Calculated properties

With transition-state theory on rev-vdW-DF2//r2SCAN+rVV10 (no better than guessing on published processes), we obtain for the initial uptake of bis(ethylbenzene)molybdenum after the inhibitor 3-hexyne (100 Pa; a layer with a one-molecule gap in each cell wherever it stays) on bare TiN(100) against amorphous SiO2 terminated by 4.1 OH per nm² (P_prec = 10 Pa) (remark: this method missed its lab check on sticking probabilities; first steps on ideal surfaces, not a film's selectivity; one patch of a glass that a learned potential made; the limits are for a further step that takes 1 s or no time; the slab has a lower form; this approach missed its lab check on selectivity; uptake on SiO2 is rough; uptake on TiN(100) is rough) a lower bound on log₁₀(r_TiN(100)/r_SiO2) at 150 °C of -0.6, a lower bound on log₁₀(r_TiN(100)/r_SiO2) at 250 °C of -0.5, a lower bound on log₁₀(r_TiN(100)/r_SiO2) at 350 °C of -4.3, an upper limit of the common logarithm of the ratio of the uptake rate on the (100) surface of TiN to that on SiO2 at 150 °C of 1.8, an upper limit of the common logarithm of the ratio of the uptake rate on the (100) surface of TiN to that on SiO2 at 250 °C of 4.1 and an upper limit of the common logarithm of the ratio of the uptake rate on the (100) surface of TiN to that on SiO2 at 350 °C of 1.8.